AlGeTe (R-3m) by r²SCAN+D4 → crystal density 4.45 g/cm3, decomposition energy ΔEd (compound minus competing phases) -36 meV/atom
Zr5CuSn3 (P6_3/mcm) by r²SCAN → cell volume per atom 21.1 Å^3/atom
Lu3SbSe2 (P-3m1) by r²SCAN+rVV10 → crystal density 9.42 g/cm3, decomposition energy ΔEd (compound minus competing phases) 31 meV/atom, E_coh per atom 5.27 eV atom⁻¹, DOS at EF 0.37 per eV per atom
VCo4Be3 (P4/mmm) by r²SCAN (remark: 59% if the elements aren't told apart) → relative area of the most exposed facet family in the Wulff construction 38 %